Computed values

rutile TiO<sub>2</sub>, bromine dopant on an oxygen site
functional: DFT-r2SCAN
Br–Ti nearest-neighbour bond length for charge +1: 2.36 Å
Br off-site displacement, q = +1: 0.32 Å
Br–Ti nearest-neighbour bond length for charge 0: 2.37 Å
Br off-site displacement, q = 0: 0.33 Å